Simulation summary

r2SCAN+rVV10 gives a (112)-oriented surface of Mn2Cr2Mo (#139) a surface energy per unit area of 2.68 J/m^2.
r2SCAN+rVV10 gives a (001)-oriented surface of C21N (#2) a surface energy per unit area of 0.21 J/m^2.
r²SCAN gives a (001)-oriented surface of MgBa2TeS2 (#62) a surface energy per unit area of 0.43 J/m^2.
r²SCAN gives a (10-1)-oriented surface of BiBa3O6 (#14) a surface energy per unit area of 0.28 J/m^2.